Calculated properties

| formula | system | theory | remark | result |
|---|---|---|---|---|
| non-crystalline SiO2 with 4.1 surface OH groups per square nanometer | reaction O-H* + MoO2Cl2 → O-MoO2Cl* + HCl at a full inhibitor layer of (dimethylamino)dimethyl(octyl)silane (bound by SiMe2(nOct)(NMe2) + H* → SiC10H23* + C2H7N; 2.8 per nm²), simulation cell cross-section 1.45 nm² | rev-vdW-DF2//r2SCAN+rVV10 | not checked against measurements; one patch of a glass that a learned potential made; the slab has a lower form | adsorbed-product state energy with respect to the isolated reactants 1.27 eV |
| clean W(110) | reaction [C6H6N]* + HfCpCl3 → Cl* + [C6H6N]Hf(C5H5)Cl2* (HfCpCl3 = trichloro(cyclopentadienyl)hafnium) at a full inhibitor layer of aniline (bound by aniline → C6H6N* + ½ H2; 2.7 per nm²), simulation cell cross-section 1.48 nm² | optB88-vdW//r2SCAN+rVV10 | not checked against measurements | adsorbed-product state energy with respect to the isolated reactants -0.89 eV |
| clean Cu(111) | reaction HfCl4 → HfCl3* + Cl* at a full inhibitor layer of diethyl disulfide (bound by Et2S2 → 2 C2H5S*; 2.7 per nm²), simulation cell cross-section 1.48 nm² | r2SCAN+rVV10 | not checked against measurements; the inhibitors move aside, over an unknown barrier | adsorbed-product state energy with respect to the isolated reactants -0.50 eV |
| amorphous HfO2 with a surface F density of 6.7 nm⁻² | reaction [C2H6N]* + MoO2Cl2 → Cl* + [C2H6N]MoO2Cl at a full inhibitor layer of (dimethylamino)trimethylsilane (bound by SiMe3(NMe2) + F* → C2H6N* + SiC3H9F; 2.5 per nm²), simulation cell cross-section 1.19 nm² | r2SCAN+rVV10 | not checked against measurements; one patch of a glass that a learned potential made; the slab has a lower form | adsorbed-product state energy with respect to the isolated reactants -0.32 eV; ΔE_r for non-interacting reactants going to non-interacting products -0.59 eV |
| hydrogen-terminated silicon (110) surface with one H atom on each topmost Si | reaction Si-H* + Ge2H6 → Si-GeH3* + GeH4, simulation cell cross-section 1.25 nm² | optB88-vdW//r2SCAN+rVV10 | not checked against measurements | reaction energy (from the separated reactants to the separated products, with the product in its lowest form found) -0.08 eV |
| amorphous MoO3 with 4.1 OH per nm² (a model of molybdenum's native oxide) | reaction [C2H5O]* + MoO2Cl2 → Cl* + [C2H5O]MoO2Cl at a full inhibitor layer of ethanol (bound by EtOH + OH* → C2H5O* + H2O; 3.4 per nm²), less one molecule per cell,, 1.46 nm² cell | r2SCAN+rVV10 | not checked against measurements; in the adsorbed product the ligand only bridges to the surface; one patch of a glass that a learned potential made | adsorbed-product state energy with respect to the isolated reactants -0.81 eV |
| clean TiN(100) surface | reaction Mo(cht)(CO)3 → C10H7MoO3* + H* (by C-H scission, on the surface's metal atoms; Mo(cht)(CO)3 = tricarbonyl(cycloheptatriene)molybdenum) at a full inhibitor layer of pyridine (bound by pyridine → C5H4N* + ½ H2; 4.5 per nm²), simulation cell cross-section 1.78 nm² | r2SCAN+rVV10 | not checked against measurements; other bonds change too | adsorbed-product state energy with respect to the isolated reactants 1.02 eV |
| clean Ru(0001) | reaction CCTBA → C12H9Co2O6* + H* (by C-H scission; CCTBA = dicobalt hexacarbonyl tert-butylacetylene) at a full inhibitor layer of (dimethylamino)trimethylsilane (bound by SiMe3(NMe2) → SiC5H14N* + ½ H2; 1.9 per nm²), simulation cell cross-section 1.57 nm² | r2SCAN+rVV10 | not checked against measurements; other bonds change too; the inhibitors move aside, over an unknown barrier | adsorbed-product state energy with respect to the isolated reactants -3.30 eV |
| clean Mo(110) | reaction MoO2Cl2 → MoO2Cl2* (between the inhibitors) at a full inhibitor layer of butanethiol (bound by BuSH → C4H9S* + ½ H2; 5.9 per nm²), less one molecule per cell,, simulation cell cross-section 1.54 nm² | r2SCAN+rVV10 | not checked against measurements | adsorbed-product state energy with respect to the isolated reactants -3.81 eV |